Computed values

In4GaAsSb4 (space group R3m) / DFT-r2SCAN / formation energy: -0.25 eV atom⁻¹
Sc2Au2C (space group R-3m) / vdW-DF-cx (remark: doubtful: it includes the strain energy of another functional's geometry) / formation energy: -0.57 eV atom⁻¹
Mo2InSn3 (space group Fmm2) / PET-OMat-S (machine-learned potential) / formation energy: 0.08 eV atom⁻¹
SrMg2PtPb (space group I4mm) / DFT-PBEsol / formation energy: -0.51 eV atom⁻¹
IrB (space group P6_3/mmc) / PBEsol+SOC / formation energy: -0.19 eV atom⁻¹
LuScSe2 (space group R3m) / mBEEF / formation energy: -1.63 eV atom⁻¹
AgBiOSe (space group P4/nmm) / DFT (LDA) / formation energy: -0.64 eV atom⁻¹
Mg2Zn4Se3Te3 (space group P3m1) / DFT (LDA) (remark: doubtful: it includes the strain energy of another functional's geometry) / formation energy: -0.64 eV atom⁻¹
Ge6SSeTe4 (space group P3m1) / r²SCAN+rVV10 / formation energy: -0.08 eV atom⁻¹
ScAsO3 (space group R3m) / DFT-PBEsol / formation energy: -2.41 eV atom⁻¹
In2Si2TeS5 (space group Cm) / SevenNet-l3i5+D3(BJ) (machine-learned potential) / formation energy: -0.60 eV atom⁻¹
FeCo4Ge3 (space group P4/mmm) / DFT (LDA) (remark: doubtful: it includes the strain energy of another functional's geometry) / formation energy: -0.07 eV atom⁻¹